DFT results

- RbNaHg₄ (P6/mmm): DFT (r2SCAN) formation energy -0.3 eV per atom